## SnS-type PbGeTe2 monolayer, GeTe side up and PbTe side down, relaxed from a polar initial structure
DFT (LDA) results
remark: not checked against measurements
lattice period along the armchair axis: 4.481 Å
a_zigzag: 4.336 Å
separation of the two outermost atomic planes: 3.06 Å
off-centre shift of the cations in the armchair direction: 0.229 Å
in-plane electric polarisation (P_2D): 222 pC/m
electrostatic potential step ΔV (upper minus lower vacuum): -0.566 V